Simulation summary

Formula  Symmetry  Method  E_inv (HSE06, negative for inverted bands) [eV]  HSE06+SOC band gap [eV]  Topological gap (HSE06) [eV]
BiSbTe3  R-3m, #166  HSE06 with spin-orbit coupling  -0.43  0.12  0.12
SrBiSe2F  P4/nmm, #129  HSE06 with spin-orbit coupling  3.45  0.50  0.00
SrS  Pm-3m, #221  HSE06 with spin-orbit coupling  2.85  2.74  0.00
Au2S  Pn-3m, #224  HSE06 with spin-orbit coupling  2.47  2.47  0.00
Bi2As2Se3  R-3m, #166  HSE06 with spin-orbit coupling  -1.29  0.03  0.00